DFT results

compound; system; theory; remark; activation energy of the vacancy hop relative to Ru's own (barrier difference less binding) [eV]
B on Ru's site in amorphous Ru72B28; mean over sites; DFT-r2SCAN; "this method missed its lab check; a learned potential made the glass; some hops differ from the host atom's; only 2 sites gave a value; sites were chosen for an easy hop of the host's atom"; 0.51